Simulation summary

At the PBEsol on r2SCAN geometries level, K dissolved in WSi₂ (I4/mmm) (rich limits set by the pure elements or spontaneous vacancies, ignoring other compounds) (remark: the same calculation in r2SCAN missed its lab check; may not be converged with the cell's size; this route is in doubt) shows a Q (V_Si mechanism, equilibrium, W-rich, from the most stable site) of 1.95 eV and an equilibrium activation energy for diffusion by the Si vacancy mechanism, relative to its most stable site (Si-rich limit) of 3.20 eV.